According to MS-B86bl, CaMg₂Te₃ (No. 71) has a hole eff. mass (directional harmonic avg.) of 0.352 mₑ.